Calculated properties

Calculations on Au2Cu2SnSb [I4mm, #107] with PBEsol yield a lowest optical phonon at the zone centre (negative if imaginary) of 26.63 cm⁻¹.
With r2SCAN, we obtain for Mo2CrRuN4 [P-3m1, #164] a lowest optical phonon at the zone centre (negative if imaginary) of 79.69 cm⁻¹.